* monoclinic BaTa₃GaN (P2₁): r2SCAN net moment 0.00 μB per atom
* hexagonal Sn₅Si (P6₃/mcm): r2SCAN net moment 0.00 μB per atom
* hexagonal Fe₃In₅O₁₂ (P6̄m2): r2SCAN net moment 0.00 μB per atom
* FeHfNS2 (I4/mmm): r2SCAN+rVV10 net moment 0.00 μB per atom
* rhombohedral Mn₂VS₃ (R3̄c): r2SCAN+rVV10 net moment 0.00 μB per atom
* orthorhombic CuFe₅N₄ (Pmm2): r2SCAN net moment 0.28 μB per atom
* orthorhombic CuC (Cmce): r2SCAN+rVV10 net moment 0.00 μB per atom
* monoclinic Mn(O₂)(SO₄)·4H₂O (C2/c): r2SCAN+U+rVV10 net moment 0.00 μB per atom